Simulation summary

the gas-phase ion-pair formation e⁻ + SbCl2(OtBu) → SbCl2⁻ + OtBu⁺ (rearranged) + e⁻ was studied in ωB97M-V//ωB97X-D3(BJ) (remark: not checked against measurements; a ground state's spin is unsure), where its thermodynamic energy threshold E_thr at 0 K equals 7.03 eV.
the gas-phase dissociative electron attachment e⁻ + TeCl(NEt2) → TeCl + NEt2⁻ was studied in B2GP-PLYP-D3(BJ)//ωB97X-D3(BJ) (remark: not checked against measurements), where its thermodynamic energy threshold E_thr at 0 K equals 1.35 eV.
the gas-phase dissociative electron attachment e⁻ + PtHMe(cod) → PtH(cod) + CH3⁻ (cod: 1,5-cyclooctadiene) was studied in ωB97M-V//ωB97X-D3(BJ) (remark: not checked against measurements), where its thermodynamic energy threshold E_thr at 0 K equals 3.03 eV.
the gas-phase dissociative ionization e⁻ + CrCp(NH2) → CrCp + NH2⁺ + 2 e⁻ was studied in ωB97M-V//ωB97X-D3(BJ) (remark: not checked against measurements), where its thermodynamic energy threshold E_thr at 0 K equals 14.80 eV.
the gas-phase dissociative ionization e⁻ + Mo(NtBu)2(NMe2) → Mo(NtBu)2 + NMe2⁺ (rearranged) + 2 e⁻ was studied in r2SCAN-D4//ωB97X-D3(BJ) (remark: not checked against measurements; a ground state's spin is unsure), where its thermodynamic energy threshold E_thr at 0 K equals 9.49 eV.
the gas-phase dissociative ionization e⁻ + Y(NH2)(OiPr)2 → Y(NH2)(OiPr) + OiPr⁺ (rearranged) + 2 e⁻ was studied in PBE0-D3(BJ)//ωB97X-D3(BJ) (remark: not checked against measurements), where its thermodynamic energy threshold E_thr at 0 K equals 10.32 eV.
the gas-phase ion-pair formation e⁻ + RhCp(CO)(thf) → RhCp(CO)⁻ + THF⁺ + e⁻ (thf: tetrahydrofuran) was studied in r2SCAN-D4//ωB97X-D3(BJ) (remark: not checked against measurements), where its thermodynamic energy threshold E_thr at 0 K equals 8.33 eV.
Within r2SCAN-D4//ωB97X-D3(BJ), the gas-phase dissociative ionization e⁻ + Ru(acac)2(cod) → Ru(acac)(cod)⁺ + acac + 2 e⁻ (acac: acetylacetonato, cod: 1,5-cyclooctadiene) (remark: not checked against measurements) is found to have a thermodynamic energy threshold E_thr at 0 K of 9.26 eV.